First-principles data

[r2SCAN meta-GGA] AuScO3 in Cmmm: bulk over shear modulus = 2.82, longitudinal sound speed = 5.59 km/s, transverse sound speed = 2.74 km/s, mean sound speed = 3.08 km/s, Debye temperature = 392 K, minimum lattice thermal conductivity = 1.1 W/(m K)
[r2SCAN meta-GGA] Sc6CN2S3 in C2/m (remark: metallic, and in good metals electrons carry most of the heat): bulk over shear modulus = 1.38, longitudinal sound speed = 8.52 km/s, transverse sound speed = 5.17 km/s, mean sound speed = 5.71 km/s, Debye temperature = 696 K, minimum lattice thermal conductivity = 1.8 W/(m K)
[r2SCAN meta-GGA] MgAuIn2 in Cmcm (remark: metallic, and in good metals electrons carry most of the heat): bulk over shear modulus = 3.43, longitudinal sound speed = 3.38 km/s, transverse sound speed = 1.55 km/s, mean sound speed = 1.75 km/s, Debye temperature = 186 K, minimum lattice thermal conductivity = 0.46 W/(m K)
[r2SCAN+rVV10] La3ScSb5 in P63/mcm (remark: metallic, and in good metals electrons carry most of the heat): bulk over shear modulus = 1.74, longitudinal sound speed = 4.02 km/s, transverse sound speed = 2.29 km/s, mean sound speed = 2.55 km/s, Debye temperature = 249 K, minimum lattice thermal conductivity = 0.51 W/(m K)
[r2SCAN+rVV10] GaGe2Bi in I-42d (remark: metallic, and in good metals electrons carry most of the heat): bulk over shear modulus = 1.77, longitudinal sound speed = 3.86 km/s, transverse sound speed = 2.19 km/s, mean sound speed = 2.43 km/s, Debye temperature = 241 K, minimum lattice thermal conductivity = 0.51 W/(m K)
[r2SCAN meta-GGA] La2MnNiSi4 in Amm2 (remark: metallic, and in good metals electrons carry most of the heat): bulk over shear modulus = 1.58, longitudinal sound speed = 5.76 km/s, transverse sound speed = 3.37 km/s, mean sound speed = 3.74 km/s, Debye temperature = 419 K, minimum lattice thermal conductivity = 0.98 W/(m K)
[r2SCAN meta-GGA] Zn2InTaN4 in Pmn21: bulk over shear modulus = 2.55, longitudinal sound speed = 5.63 km/s, transverse sound speed = 2.85 km/s, mean sound speed = 3.20 km/s, Debye temperature = 403 K, minimum lattice thermal conductivity = 1.1 W/(m K)
[r2SCAN meta-GGA] green phase BaSm2CuO5: bulk over shear modulus = 1.96, longitudinal sound speed = 5.33 km/s, transverse sound speed = 2.94 km/s, mean sound speed = 3.27 km/s, Debye temperature = 400 K, minimum lattice thermal conductivity = 1.1 W/(m K)
[r2SCAN meta-GGA] CdP2 in P21/c: bulk over shear modulus = 2.11, longitudinal sound speed = 4.87 km/s, transverse sound speed = 2.62 km/s, mean sound speed = 2.93 km/s, Debye temperature = 304 K, minimum lattice thermal conductivity = 0.69 W/(m K)
[r2SCAN+rVV10] C13H15O4P in P21: bulk over shear modulus = 2.53, longitudinal sound speed = 3.90 km/s, transverse sound speed = 1.98 km/s, mean sound speed = 2.22 km/s, Debye temperature = 318 K, minimum lattice thermal conductivity = 1.0 W/(m K)
[r2SCAN+U] FePtO4 in Cmmm (remark: metallic, and in good metals electrons carry most of the heat): bulk over shear modulus = 2.39, longitudinal sound speed = 6.19 km/s, transverse sound speed = 3.21 km/s, mean sound speed = 3.59 km/s, Debye temperature = 485 K, minimum lattice thermal conductivity = 1.4 W/(m K)
[r2SCAN meta-GGA] TiNbCP in P63mc (remark: metallic, and in good metals electrons carry most of the heat): bulk over shear modulus = 1.44, longitudinal sound speed = 8.44 km/s, transverse sound speed = 5.07 km/s, mean sound speed = 5.61 km/s, Debye temperature = 709 K, minimum lattice thermal conductivity = 1.9 W/(m K)
[r2SCAN meta-GGA] TiCu6Al6 in Immm (remark: metallic, and in good metals electrons carry most of the heat): bulk over shear modulus = 1.60, longitudinal sound speed = 6.67 km/s, transverse sound speed = 3.90 km/s, mean sound speed = 4.32 km/s, Debye temperature = 540 K, minimum lattice thermal conductivity = 1.4 W/(m K)
[r2SCAN meta-GGA] Y3MgZn in Cmcm (remark: metallic, and in good metals electrons carry most of the heat): bulk over shear modulus = 1.76, longitudinal sound speed = 4.40 km/s, transverse sound speed = 2.50 km/s, mean sound speed = 2.78 km/s, Debye temperature = 277 K, minimum lattice thermal conductivity = 0.58 W/(m K)
[r2SCAN meta-GGA] HfTaN in C2/m (remark: metallic, and in good metals electrons carry most of the heat): bulk over shear modulus = 1.73, longitudinal sound speed = 5.45 km/s, transverse sound speed = 3.11 km/s, mean sound speed = 3.46 km/s, Debye temperature = 425 K, minimum lattice thermal conductivity = 1.1 W/(m K)
[r2SCAN meta-GGA] BaCuF5 in Immm: bulk over shear modulus = 2.44, longitudinal sound speed = 4.02 km/s, transverse sound speed = 2.07 km/s, mean sound speed = 2.32 km/s, Debye temperature = 288 K, minimum lattice thermal conductivity = 0.79 W/(m K)
[r2SCAN meta-GGA] Rh3Zn2Sn in P4/mmm (remark: metallic, and in good metals electrons carry most of the heat): bulk over shear modulus = 2.38, longitudinal sound speed = 5.23 km/s, transverse sound speed = 2.72 km/s, mean sound speed = 3.04 km/s, Debye temperature = 372 K, minimum lattice thermal conductivity = 1.0 W/(m K)
[r2SCAN meta-GGA] BaSrPtO4 in I4mm: bulk over shear modulus = 1.98, longitudinal sound speed = 5.27 km/s, transverse sound speed = 2.90 km/s, mean sound speed = 3.23 km/s, Debye temperature = 391 K, minimum lattice thermal conductivity = 1.0 W/(m K)
[r2SCAN+rVV10] calcium monocarbide in C2/m (remark: metallic, and in good metals electrons carry most of the heat): bulk over shear modulus = 2.35, longitudinal sound speed = 5.06 km/s, transverse sound speed = 2.64 km/s, mean sound speed = 2.95 km/s, Debye temperature = 312 K, minimum lattice thermal conductivity = 0.73 W/(m K)
[r2SCAN meta-GGA] CaAgZn2Al2 in P-3m1 (remark: metallic, and in good metals electrons carry most of the heat): bulk over shear modulus = 1.80, longitudinal sound speed = 4.77 km/s, transverse sound speed = 2.70 km/s, mean sound speed = 3.00 km/s, Debye temperature = 334 K, minimum lattice thermal conductivity = 0.79 W/(m K)
[r2SCAN meta-GGA] V2CrCo3 in Cmmm (remark: metallic, and in good metals electrons carry most of the heat): bulk over shear modulus = 2.18, longitudinal sound speed = 6.46 km/s, transverse sound speed = 3.45 km/s, mean sound speed = 3.85 km/s, Debye temperature = 502 K, minimum lattice thermal conductivity = 1.4 W/(m K)
[r2SCAN meta-GGA] orthorhombic calcium stannate: bulk over shear modulus = 1.87, longitudinal sound speed = 7.17 km/s, transverse sound speed = 4.00 km/s, mean sound speed = 4.46 km/s, Debye temperature = 574 K, minimum lattice thermal conductivity = 1.6 W/(m K); vs experiment: longitudinal speed of sound 6.97 km/s (orthorhombic, polycrystal), transverse speed of sound 4.02 km/s (orthorhombic, polycrystal)
[r2SCAN meta-GGA] ScZrIr2 in P4/mmm (remark: metallic, and in good metals electrons carry most of the heat): bulk over shear modulus = 2.57, longitudinal sound speed = 4.70 km/s, transverse sound speed = 2.38 km/s, mean sound speed = 2.67 km/s, Debye temperature = 308 K, minimum lattice thermal conductivity = 0.79 W/(m K)
[r2SCAN meta-GGA] Sc4Ru7Si6 in Im-3m (remark: metallic, and in good metals electrons carry most of the heat): bulk over shear modulus = 2.03, longitudinal sound speed = 6.64 km/s, transverse sound speed = 3.62 km/s, mean sound speed = 4.04 km/s, Debye temperature = 488 K, minimum lattice thermal conductivity = 1.3 W/(m K)
[r2SCAN meta-GGA] CuAlW2O8 in P2/c: bulk over shear modulus = 2.38, longitudinal sound speed = 6.15 km/s, transverse sound speed = 3.19 km/s, mean sound speed = 3.57 km/s, Debye temperature = 487 K, minimum lattice thermal conductivity = 1.5 W/(m K)
[r2SCAN+rVV10] Ba2SiSe2S2 in P21/m: bulk over shear modulus = 1.82, longitudinal sound speed = 3.71 km/s, transverse sound speed = 2.09 km/s, mean sound speed = 2.33 km/s, Debye temperature = 227 K, minimum lattice thermal conductivity = 0.47 W/(m K)
[r2SCAN meta-GGA] ScCu4ZnAl2 in P4/mmm (remark: metallic, and in good metals electrons carry most of the heat): bulk over shear modulus = 2.76, longitudinal sound speed = 5.33 km/s, transverse sound speed = 2.64 km/s, mean sound speed = 2.96 km/s, Debye temperature = 367 K, minimum lattice thermal conductivity = 1.0 W/(m K)
[r2SCAN meta-GGA] Ti3Mn2Rh in P4/mmm (remark: metallic, and in good metals electrons carry most of the heat): bulk over shear modulus = 2.39, longitudinal sound speed = 5.90 km/s, transverse sound speed = 3.06 km/s, mean sound speed = 3.42 km/s, Debye temperature = 426 K, minimum lattice thermal conductivity = 1.2 W/(m K)
[r2SCAN meta-GGA] Rb5Cd2Tl11 in Amm2 (remark: metallic, and in good metals electrons carry most of the heat): bulk over shear modulus = 1.93, longitudinal sound speed = 1.82 km/s, transverse sound speed = 1.01 km/s, mean sound speed = 1.12 km/s, Debye temperature = 100 K, minimum lattice thermal conductivity = 0.19 W/(m K)
[r2SCAN meta-GGA] Sr3Zn8 in Immm (remark: metallic, and in good metals electrons carry most of the heat): bulk over shear modulus = 2.35, longitudinal sound speed = 3.70 km/s, transverse sound speed = 1.93 km/s, mean sound speed = 2.16 km/s, Debye temperature = 227 K, minimum lattice thermal conductivity = 0.52 W/(m K)
[r2SCAN meta-GGA] CmO2 in Fm-3m: bulk over shear modulus = 3.25, longitudinal sound speed = 4.49 km/s, transverse sound speed = 2.10 km/s, mean sound speed = 2.36 km/s, Debye temperature = 297 K, minimum lattice thermal conductivity = 0.86 W/(m K)
[r2SCAN meta-GGA] LaRuGa2 in Pnma (remark: metallic, and in good metals electrons carry most of the heat): bulk over shear modulus = 2.55, longitudinal sound speed = 4.47 km/s, transverse sound speed = 2.27 km/s, mean sound speed = 2.54 km/s, Debye temperature = 279 K, minimum lattice thermal conductivity = 0.68 W/(m K)